ordered K0.5Na0.5TlSi (space group #99) | DFT-PBEsol (remark: without LO-TO splitting) | highest phonon wavenumber at q = 0 (without LO–TO splitting): 232 cm⁻¹
K2HfWO6 (space group #225) | PET-OMAD-S (machine-learned potential) | G_VRH: 111.0 GPa | VRH Young's modulus: 276.1 GPa | Poisson's ratio νH in the Hill approximation: 0.243 | isotropic aggregate VP: 6.865 km s⁻¹ | shear sound speed (polycrystalline): 4.000 km s⁻¹ | ΘD (elastic): 564.2 K